Task: estimate the r2SCAN+rVV10 result for the etch step (*Ge)Ge(OH)3 + H2O(g) → *GeH + Ge(OH)4(g) (H2O breaking the last Ge-Ge back bond; once the site has reacted with 2 H2O) on Ge(111), with one H on each top Ge atom (1.25 nm² cell) (remark: its k-points omit Γ, so the gap may be too wide; may include the relief of strain in an etched pit).
Answer: highest occupied level of the slab (after the step, with any gaseous product gone, relative to vacuum) -4.71 eV and lowest unoccupied level of the slab (after the step, with any gaseous product gone, relative to vacuum) -3.15 eV

Q: What does r2SCAN+rVV10 give for the reaction O-H* + B(OiPr)3 → O-B(OiPr)2* + iPrOH (first ligand exchange) on α-cristobalite SiO$_2$(101) with a single-silanol density of 4.9 nm⁻² (periodic cell with a 1.63 nm² cross section)?
A: The highest occupied level of the slab (before the step, relative to vacuum) is -8.31 eV, the lowest unoccupied level of the slab (before the step, relative to vacuum) is -1.59 eV and the change in the cell's outward dipole (at the transition state, from the surface before the step) is 0.44 e Å.

Task: estimate the r2SCAN+rVV10 result for the etch step (*Ge)(*GeH)(*Si)Si(OH) + HF(g) + H2O(g) → (*Ge)(*Si)SiF(OH) + *GeH2 + H2O(g) (HF breaking the Si-Ge dimer bond, with H2O as the proton's relay) on (100)-oriented Si$_{0.5}$Ge$_{0.5}$ with every surface dimer passivated as Si–OH and Ge–H, on alternate sides of the dimer row (reacting Si initially bonded to O (1.66 Å), Si (2.36 Å), Ge (2.40 Å) and Ge (2.46 Å), breaking the 2.46 Å bond, cell area 1.22 nm²) (remark: its k-points omit Γ, so the gap may be too wide; one random arrangement of the alloy).
Answer: highest occupied level of the slab (before the step, relative to vacuum) -4.73 eV, lowest unoccupied level of the slab (before the step, relative to vacuum) -3.24 eV, highest occupied level of the slab (after the step, with any gaseous product gone, relative to vacuum) -4.82 eV and lowest unoccupied level of the slab (after the step, with any gaseous product gone, relative to vacuum) -3.26 eV

Task: estimate the r2SCAN+rVV10 result for the reaction Si-H* + SiH2(NEt2)2 → Si-NEt2* + SiH3(NEt2) (ligand's swap with surface hydrogen) on Si(100)-(2×1), with one H on each dimer atom (1.18 nm² cell) (remark: its k-points omit Γ, so the gap may be too wide).
Answer: highest occupied level of the slab (before the step, relative to vacuum) -5.26 eV, lowest unoccupied level of the slab (before the step, relative to vacuum) -3.56 eV, highest occupied level of the slab (after the step, with any gaseous product gone, relative to vacuum) -4.83 eV and lowest unoccupied level of the slab (after the step, with any gaseous product gone, relative to vacuum) -3.22 eV

Task: estimate the r2SCAN+rVV10 result for the etch step (*N)SiF3 + CH3F(g) → *N(CH3) + SiF4(g) (CH3F breaking the last Si-N back bond; once the site has reacted with 2 HF) on a-Si$_3$N$_4$ with coverages of 4.3 nm⁻² for F and 4.3 nm⁻² for NH (reaction site: Si, initial bonds to F: 1.57, 1.58 and 1.58 Å, to N: 1.67 Å, bond broken: 1.67 Å, cell area: 1.16 nm²) (remark: one patch of a glass that a learned potential made; one site of one small amorphous model; the surface is metastable, as it has a lower form).
Answer: highest occupied level of the slab (before the step, relative to vacuum) -6.19 eV, lowest unoccupied level of the slab (before the step, relative to vacuum) -1.97 eV, change in the cell's outward dipole (at the transition state, from the surface before the step) 0.01 e Å and Hirshfeld charge of the reacting N atom (at the transition state) -0.30 e